{"formula": "monoclinic Fe-Ir-Pt compound Fe3IrPt6", "sg": "P21/m, No. 11", "xc": "r²SCAN", "3d-projected electron count per Fe site in the occupied bands": 6.5, "occupied Fe 3d band centre relative to EF [eV]": -3.57, "5d-projected electron count per Ir site in the occupied bands": 8.0, "occupied Ir 5d band centre relative to EF [eV]": -3.38, "5d-projected electron count per Pt site in the occupied bands": 9.0, "occupied Pt 5d band centre relative to EF [eV]": -3.74}
{"formula": "tetragonal Sr-Ca-Au compound Sr2CaAu2", "sg": "P4/mbm, No. 127", "xc": "r²SCAN", "cell volume per atom [Å³ per atom]": 30.6}
{"formula": "orthorhombic Y-Co compound YCo", "sg": "Pnma, No. 62", "xc": "r²SCAN", "resistivity × MFP, worst axis [×10⁻¹⁶ Ω m²]": 53.2}
{"formula": "monoclinic C10H6N12O8", "sg": "P21/c, No. 14", "xc": "r²SCAN+rVV10", "Bader partial charge averaged over C sites [e]": 0.89, "Bader partial charge averaged over H sites [e]": 0.15, "Bader partial charge averaged over O sites [e]": -0.51, "Bader partial charge averaged over N sites [e]": -0.48}
{"formula": "Fe2RuRh9", "sg": "P4/mmm", "xc": "r²SCAN", "3d-projected electron count per Fe site in the occupied bands": 6.4, "occupied Fe 3d band centre relative to EF [eV]": -3.73, "4d-projected electron count per Ru site in the occupied bands": 7.1, "occupied Ru 4d band centre relative to EF [eV]": -3.16, "4d-projected electron count per Rh site in the occupied bands": 8.2, "occupied Rh 4d band centre relative to EF [eV]": -3.03}
{"formula": "orthorhombic cesium rubidium silver antimonide (CsRbAgSb)", "sg": "Ama2, No. 40", "xc": "r²SCAN+rVV10", "ΔE_hull [meV/atom]": 10, "E_coh per atom [eV/atom]": 2.37, "calculated density [g/cm3]": 4.77, "SOC-corrected formation energy [eV/atom]": -0.478}
{"formula": "orthorhombic terbium rhenium boride (TbReB4)", "sg": "Pbam, No. 55", "xc": "r²SCAN", "C11 [GPa]": 520, "C12 [GPa]": 101, "C13 [GPa]": 109, "C22 [GPa]": 521, "C23 [GPa]": 114, "C33 [GPa]": 478}
{"formula": "CaV(AsO4)2", "sg": "C2/m", "xc": "r²SCAN+U", "hole effective mass along the b axis [m_e]": 3.4, "effective mass of holes normal to the (100) plane [m_e]": 18}
{"formula": "orthorhombic Cs-Li-Tl-Bi compound Cs2LiTlBi2", "sg": "Ibam, No. 72", "xc": "r²SCAN+rVV10", "CIE 1976 lightness": 65, "a* value": -2, "b* (CIELAB color)": 0.00, "C* (CIELAB color)": 2}
{"formula": "monoclinic C13H13N", "sg": "P21, No. 4", "xc": "r²SCAN+rVV10", "ΔE_hull [meV/atom]": 121, "E_coh per atom [eV/atom]": 5.07, "calculated density [g/cm3]": 1.34}
{"formula": "rhombohedral gold tin arsenide (AuSn4As3)", "sg": "R3m, No. 160", "xc": "r²SCAN+rVV10", "resistivity × MFP, worst axis [×10⁻¹⁶ Ω m²]": 164}
{"formula": "cubic barium scandium plutonium oxide (Ba2ScPuO6)", "sg": "Fm-3m, No. 225", "xc": "r²SCAN+U", "E_form [eV/atom]": -3.42}